Simulation summary

gaseous MoCp(CO)(NO), name: carbonyl(cyclopentadienyl)(nitrosyl)molybdenum by ωB97X-D3(BJ) → distance from the Mo centre to the nearest ligand C atom 1.971 Å, largest Mo–C separation between centre and ligand 2.395 Å, Mo–N interatomic distance 1.773 Å, C–Mo–Cp bond angle 120 deg, carbon–molybdenum–nitrogen angle 92 deg, Cp(centroid)–Mo–N angle 125 deg
gaseous MoCp2(NH2)2⁻, doublet, anion of: diamidobis(cyclopentadienyl)molybdenum by ωB97X-D3(BJ) (remark: a ground state's spin is unsure) → distance from the Mo centre to the nearest ligand C atom 2.252 Å, largest Mo–C separation between centre and ligand 2.891 Å, distance from central Mo to ligand N 2.082 Å, angle subtended at Mo by the centres of the cyclopentadienyl rings 119 deg, Cp-Mo-N angle (min.) 111 deg, maximum Cp–Mo–N angle 116 deg
gaseous MoCpH(CO)3⁺, doublet, cation of: tricarbonyl(cyclopentadienyl)hydridomolybdenum by ωB97X-D3(BJ) → distance from the Mo centre to the nearest ligand C atom 2.073 Å, largest Mo–C separation between centre and ligand 2.327 Å, distance from central Mo to ligand H 1.697 Å, smallest angle subtended at molybdenum by two bonded carbon atoms 88 deg, largest C–Mo–C bond angle 121 deg, minimum C–Mo–Cp angle 116 deg
gaseous Mo(cod)(CO)2⁺, doublet, cation of: dicarbonyl(1,5-cyclooctadiene)molybdenum by ωB97X-D3(BJ) → distance from the Mo centre to the nearest ligand C atom 1.946 Å, largest Mo–C separation between centre and ligand 2.400 Å, C-Mo-C bond angle 89 deg, smallest C-Mo-cod angle 94 degrees, largest C-Mo-cod angle 140 degrees
gaseous Mo(CO)5(py), py: pyridine by PBE0-D3(BJ) → shortest center-to-ligand Mo-C distance 1.973 Å, longest Mo–C distance from central atom to ligand 2.040 Å, coordination bond length Mo-N, central atom to ligand 2.294 Å, IAO charge on the central Mo 0.25 e, Bader charge of the central Mo atom 1.35 e
gaseous Mo(MeCp), name: (methylcyclopentadienyl)molybdenum by ωB97X-D3(BJ) → distance from the Mo centre to the nearest ligand C atom 2.318 Å, largest Mo–C separation between centre and ligand 2.567 Å